First-principles data

At the HSE06 hybrid DFT level, Cs2Mg2SnTe4 (space group C2/m) shows a lowest optical phonon at the zone centre (negative if imaginary) of 17.50 cm⁻¹.

According to HSE06 hybrid DFT, LiCuGa2Se4 (space group I-42m) (on the lattice of LiCuAl2Se4) has a mean distance to the nearest neighbour of 2.434 Å and a mean distance from the Ga site to its 4 nearest neighbours of 2.428 Å.